formula	functional	remark	hop frequency per pathway along the bottom of the step at 25 °C [s⁻¹]	hop frequency per pathway along the bottom of the step at 100 °C [s⁻¹]	hop frequency per pathway along the bottom of the step at 250 °C [s⁻¹]	hop frequency per pathway along the bottom of the step at 400 °C [s⁻¹]
a single Rh adatom at an A step (with a square microfacet), with In in every second site of its edge, of Rh(111)	transition-state theory on PBEsol	the same calculation in r2SCAN+rVV10 missed its lab check on barriers; the added element's arrangement is assumed	0.63	240	200000	8.5e+06
lone Cu adatom at a step of Al(100) whose edge runs along a close-packed row	transition-state theory on r²SCAN+rVV10	this method missed its lab check on barriers	35	6100	2.2e+06	5.7e+07
single Rh atom adsorbed at the B step edge (triangular microfacet) of Ru(0001)	transition-state theory on RPBE with PBEsol's prefactor	the same calculation in r2SCAN+rVV10 missed its lab check on barriers	5400	260000	2.2e+07	2.5e+08
single Rh atom adsorbed at the B step edge (triangular microfacet) of Cu(111)	transition-state theory on r²SCAN+rVV10	this method missed its lab check on barriers; the adatom is metastable, as it's lower once it enters or rearranges the surface	120000	3.4e+06	1.6e+08	1.3e+09
single Ir adatom at an W-substituted B-type step of Ir(111), with every second edge atom replaced by W	transition-state theory on PBEsol with r²SCAN+rVV10's prefactor	the same calculation in r2SCAN+rVV10 missed its lab check on barriers; the added element's arrangement is assumed	6.4e-09	8.4e-05	4.2	1700
stepped Mo(110) with a single Mo adatom and a close-packed step having Ni at every second edge position	transition-state theory on PBEsol	the same calculation in r2SCAN+rVV10 missed its lab check on barriers; the adatom is metastable, as it's lower once it enters or rearranges the surface; the added element's arrangement is assumed	9.0	1900	860000	2.5e+07